[B2GP-PLYP-D3(BJ)//ωB97X-D3(BJ)] gas-phase ion-pair formation e⁻ + Si(CH2tBu)(OMe)3 → Si(OMe)3⁻ + CH2tBu⁺ (rearranged) + e⁻ (remark: not checked against measurements): thermodynamic threshold (T = 0 K) = 9.12 eV
[LAK on r2SCAN geometries] amorphous InGaZnO4 of low density (4.75 g/cm³), Zn atom (bonded to 4 O; 2.71 Å from the defect) at interstitial H (charge -1; as a hydroxyl; nearest metals In at 2.6 Å, Zn at 2.7 Å, In at 2.7 Å, Ga at 3.0 Å and Ga at 3.1 Å) (remark: such values missed their lab check; a learned potential made the glass; metals trap two of the electrons, and in HSE06 such forms are almost never as stable as charge +1): ⁶⁷Zn quadrupole coupling constant (C_Q) = 44.0 MHz
[r2SCAN-D4//ωB97X-D3(BJ)] gas-phase dissociative electron attachment e⁻ + ZnEt(iPr) → Zn(iPr) + C2H5⁻ (remark: not checked against measurements): thermodynamic threshold (T = 0 K) = 2.91 eV
[scalar-relativistic Hartree-Fock] neutral N atom interacting with a neutral Br atom in vacuum, lowest electronic state obtained, classical binary collision, repulsive part of the potential only, energy in the centre-of-mass frame (remark: not checked against measurements): diffusion cross section at 100 eV = 2.56 Å², diffusion cross section at 300 eV = 1.48 Å², diffusion cross section at 1000 eV = 0.671 Å², diffusion cross section at 3000 eV = 0.293 Å²
[DFT-r2SCAN] cubic NiAl (nickel monoaluminide) [Pm-3m], B at an interstitial site (B_i): Ω_rel (supercell size: 216 sites) = 12.6 Å3, d_min(defect–Ni) = 1.79 Å, Q_Bader(B), defect atom = -1.80 e
[r2SCAN+rVV10] GaMe adsorbed on bare Cu(111), non-dissociative adsorption, θ = 1.14 nm⁻² (remark: this method missed its lab check): adsorption energy, negative when adsorption is favourable = -2.80 eV
[PBEsol (partly with r2SCAN force constants) + T-matrix and Boltzmann transport] 3C-silicon carbide, Sc substituting for Si (Sc_Si), charge state -1, free-carrier scattering neglected, defect concentration 1 × 10²⁰ cm⁻³, T = 300 K, RTA (remark: the same calculation in r2SCAN missed its lab check on dopants that give free carriers; the defect's scattering is probably a little low; may not be converged in the phonon mesh; from a small supercell, whose images affect the defect strongly): cut-off frequency below which phonon modes account for 50% of the lattice heat conduction = 2.9 THz, phonon MFP at 50% thermal conductivity accumulation = 890 nm
[DD-r2SCAN] baddeleyite-type hafnium oxide, Cu at an interstitial site (Cu_i), total magnetic moment 0 μB for q = +1 and 1 μB for q = 0 (remark: one charge is never the lowest (negative U); such values missed their lab check): ΔE_rel at q = +1, initial geometry q = 0 = 1.33 eV, dimensionless Huang–Rhys coupling constant S for the defect relaxing in charge state +1 from its charge 0 geometry = 37, effective vibrational energy ħΩ of the charge +1 state along the +1/0 configuration coordinate = 31 meV, effective vibrational energy ħΩ of the charge 0 state along the +1/0 configuration coordinate = 29 meV
[PBE0-D3(BJ) on r2SCAN+rVV10 geometries] vitreous Si2N2O, one He atom, bottleneck geometry for a single cell: centre to nearest atom of the empty glass 1.58 Å, ring composition 5 Si, 3 N and 2 O, shortest guest–glass separation He···O 1.99 Å (remark: not checked against measurements; a learned potential made the glass): energy barrier for permeation from the gas phase to the highest saddle point on the most favourable path through the glass = 1.52 eV, diffusion barrier (highest point on the lowest-barrier path through the glass, relative to the lowest-energy site) = 1.52 eV
[ωB97M-V//ωB97X-D3(BJ)] gaseous Ru(Me-amd)2(CO)2, name: dicarbonylbis(N,N'-dimethylacetamidinato)ruthenium: N 2p character of the orbital vacated on vertical ionization = 72 %, Ru 4d character of the orbital vacated on vertical ionization = 14 %, H 1s character of the orbital vacated on vertical ionization = 8 %, r.m.s. radius of the orbital that loses an electron on vertical ionisation = 1.9 Å
[PBE0-D4//rev-vdW-DF2] Zr(C5H5)2Cl2 in the solid state, molecular crystal in the P-1 structure, primitive cell of 4 formula units (remark: the same calculation in rev-vdW-DF2 missed its lab check on differences between like compounds): static sublimation energy without vibrational contributions = 101.3 kJ mol⁻¹, sublimation enthalpy ΔH_sub at 298 K = 96.0 kJ mol⁻¹, D4 London dispersion contribution to the sublimation energy (no vibrations) = 87.9 kJ mol⁻¹
[rev-vdW-DF2] SiH on Mo(111), simulation cell of 1.2 nm² in the surface plane: work function Φ at 13.3 nm⁻² = 4.53 eV, q_Bader per adsorbate (average, 13.3 nm⁻²) = -0.16 e, work function Φ at 14.1 nm⁻² = 4.41 eV, q_Bader per adsorbate (average, 14.1 nm⁻²) = -0.15 e
[r2SCAN+rVV10] LaF3(0001), top La atom (originally bonded to 9 F) carrying 1 NMe3, 1.33 nm² cell: La Bader charge = 2.38 e, total Bader charge of the ligands = 0.07 e, displacement of the La atom away from the surface = 0.15 Å, minimum bond length of the La atom to the surface = 2.42 Å, number of surface atoms still bonded to the La atom = 8
[detailed balance with unit sticking on optB88-vdW//rev-vdW-DF2] CH3NCH2 on Rh(111) (remark: the same calculation in rev-vdW-DF2 missed its lab check on binding energies): log10(k_des/s⁻¹) at 200 °C = 0.3, log10(k_des/s⁻¹) at 300 °C = 3.3, log10(k_des/s⁻¹) at 400 °C = 5.5
[harmonic transition-state theory on optB88-vdW//rev-vdW-DF2] the reaction O2* → 2 O* on Ir(111) precovered with 2.9 CH2CHCH2 per nm², 1.03 nm² cell (remark: the same calculation in rev-vdW-DF2 missed its lab check on clean surfaces' barriers; any barrier to entering the layer is left out): log10 of the reactive sticking coefficient at 300 °C, neglecting site blocking by the layer = 0.0
[rev-vdW-DF2//r2SCAN+rVV10] bare TiN(100), reaction RuCp2 → Ru(C5H5)* + C5H5* (RuCp2 = bis(cyclopentadienyl)ruthenium), 1.16 nm² cell (remark: not checked against measurements): energy change of reaction from isolated reactants to adsorbed products = -1.37 eV
[transition-state theory on optB88-vdW//r2SCAN+rVV10] amorphous SiO2 surface bearing 4.1 OH groups per nm², AlCl3 adsorbed on a full inhibitor layer of (dimethylamino)trimethylsilane (bound by SiMe3(NMe2) + H* → SiC3H9* + C2H7N; 2.8 per nm²), lateral cell area: 1.45 nm² (remark: not checked against measurements; one patch of a glass that a learned potential made; the slab has a lower form; with estimated vibrations): Arrhenius Ea for molecular desorption at 250 °C = 0.86 eV, log10(k_des/s⁻¹) for molecular desorption at 150 °C = 7.3, log10(k_des/s⁻¹) for molecular desorption at 250 °C = 9.3, log10(k_des/s⁻¹) for molecular desorption at 350 °C = 10.6
[BEEF-vdW on rescaled rev-vdW-DF2 geometries] substitutional Sn on one Si site 1.9 Å below the Si-terminated NbSi2(10-12) surface (remark: the same calculation in rev-vdW-DF2 missed its lab check on pure metals): substitution energy referenced to solid α-Sn and solid Si = 1.74 eV, segregation energy E_seg with respect to the same type of site at a depth of 4.1 Å (negative if this site is favoured) = 0.09 eV
[rev-vdW-DF2] N2H4 on Cp-precovered Ru(0001) (1.9 Cp/nm²), simulation cell of 1.59 nm² in the surface plane (remark: this method missed its lab check on clean surfaces; the clean surface's cell may differ in width): change in adsorption energy relative to the clean surface (positive = weaker binding) = 0.45 eV
[HISS] H interstitial in amorphous Ga2O3 (remark: a learned potential made the glass; the activation energy is too high, to judge by measurements): σEm,LR over samples, from the deepest site, q = +1 = 0.15 eV
[r2SCAN+rVV10] one Mo atom on free-standing pristine monolayer 1T-HfS2 (remark: this method missed its lab check; may not be converged): Eb at the lowest-energy site, relative to the free atom (positive = bound) = 3.06 eV, ETS − E_free atom for penetration through the sheet = -0.22 eV, energy at the most stable site relative to bulk Mo = 2.93 eV, energy relative to bulk Mo at the transition state for passing through = 5.78 eV
[DFT-r2SCAN] an O vacancy near the interface of orthorhombic Hf0.5Zr0.5O2(100) on amorphous SiO2, 0.3 Å into the orthorhombic Hf0.5Zr0.5O2 from interface 1, total charge +2, reaction: H in the O vacancy + H on a nearby anion → the vacancy + H2 (remark: one path at one site in one model; an end point may not be fully relaxed; more than one step, with one saddle converged; not checked against measurements): activation barrier in the forward direction = 0.26 eV
[CCSD(T)//ωB97X-D3(BJ)] gas-phase DI channel e⁻ + SiHCl3 → 2e⁻ + SiCl3⁺ + H (remark: not checked against measurements): thermodynamic threshold (T = 0 K) = 11.77 eV
[LAK on r2SCAN geometries] amorphous GaZnO_x (Ga/Zn = 1/5), O atom (bonded to 1 Ga and 2 Zn; 3.48 Å from the defect) at an O vacancy (charge +2; the missing O was bonded to 1 Ga and 2 Zn; nearest metals Zn at 2.0 Å, Ga at 2.0 Å, Zn at 2.5 Å, Zn at 3.2 Å and Ga at 3.2 Å) (remark: such values missed their lab check; a learned potential made the glass; the sign means little, as η is near 1): ¹⁷O QCC (C_Q) = -4.01 MHz
[ωB97X-D3(BJ)] the reactant complex of the gas-phase abstraction Ru(cymene)(chd) + OH → Ru(cyclo[C(CH(CH3)2)CHCHC(CH2)CHCH])(chd) + H2O, doublet; chd: 1,3-cyclohexadiene, cymene: p-cymene: C–H distance (bond broken in the reaction) = 1.10 Å, MBO(C–H) for the bond broken during the reaction = 0.96, O-H internuclear distance for the bond formed in going from reactants to products = 2.52 Å, Mayer bond order of the new O–H bond made by the reaction = 0.00
[ωB97M-V/SMD//B3LYP-D4] aqueous cleavage of the Si-N bond of Si(OH)2-NH in the ring Si(OH)2NH(SiH2NH)2 (a cluster model of silicon nitride) by HF with H3O⁺, 1 M pre-complexed etchant, +3 explicit H2O, associative route (remark: this method missed its lab check; ωB97M-V's Si-N barriers are far below those from measured etch rates): gas-phase electronic contribution to the activation free energy at 25 °C = -127.5 kJ mol⁻¹, implicit-solvent correction to the activation free energy at 25 °C = 79.3 kJ mol⁻¹, ZPE contribution to ΔG‡ at 25 °C = 14.7 kJ mol⁻¹, thermal enthalpy correction to ΔG‡ (excluding ZPE) at 25 °C = 0.2 kJ mol⁻¹, entropic contribution (−TΔS‡) to the Gibbs free energy of activation at 25 °C = 54.5 kJ mol⁻¹
[r2SCAN with HSE06 band edges] YAl3N4 [Cm], Ta on Al's site, an ordered alloy, on the 2a site with 4 N neighbours at a mean 1.95 Å, with the pure elements as reservoirs (remark: not checked against measurements): midgap formation energy = -0.17 eV, energetically most favorable charge state, Fermi level halfway between VBM and CBM = 2 e
[RPBE//r2SCAN+rVV10] otherwise hydrogen-terminated Si(001)-2×1 surface, reaction SnH3* + H* → SnH2* + H2(g) (elimination from an adsorbed fragment; the group's H leaves with the other site's H) at the two atoms of one dimer (Ge-SnH3 and Ge-H), periodic cell with a 2.36 nm² cross section (remark: not checked against measurements; the path's product lies well above the lowest): energy of the separated products relative to the initial state = 1.40 eV, reaction energy (to the adsorbed products, before desorption) = 1.39 eV, ΔE for desorption of the volatile product = 0.01 eV
[LAK on r2SCAN geometries] amorphous multicomponent oxide with In, Ga and Zn cations in a mole ratio of 2:1:3, Zn atom (bonded to 4 O; 3.81 Å from the defect) at an O vacancy (charge 0; the missing O was bonded to 1 In, 2 Ga and 1 Zn; nearest metals Ga at 1.5 Å, In at 1.9 Å, Zn at 2.0 Å, Ga at 2.4 Å and In at 3.2 Å) (remark: such values missed their lab check; a learned potential made the glass; the sign means little, as η is near 1): ⁶⁷Zn quadrupole coupling constant (C_Q) = -14.4 MHz
[DFT-HSE06] aluminum and vanadium co-doped tetragonal-phase HfO2 (P42/nmc), at 3.12% and 3.12% of cation sites, respectively, stress-free, Hf30AlVO64 SQS supercell, one configuration (remark: not checked against measurements; the tetragonal cell is distorted, and is tetragonal only on average): calculated band gap Eg (counting any defect levels) = 3.94 eV
[r2SCAN+rVV10//rev-vdW-DF2] dissociation of adsorbed PH2 into PH* and H* on Al-terminated RuAl(100) (remark: not checked against measurements): ΔE of reaction with adsorbates at infinite separation = 0.05 eV
[r2SCAN+rVV10] amorphous Al2O3 surface bearing 7.2 OH groups per nm², inhibitor layer of bis(dimethylamino)dimethylsilane (bound by SiMe2(NMe2)2 + H* → SiC4H12N* + C2H7N), surface cell area 1.11 nm², 0.9 molecules nm⁻² (remark: one patch of a glass that a learned potential made; the slab has a lower form): mean Si-O bond length to the surface = 1.61 Å, average total Bader charge of the largest chemisorbed fragment of a molecule = 0.87 e, change in the cell's dipole moment from the uninhibited surface (positive if its positive end points outward) = 0.05 e Å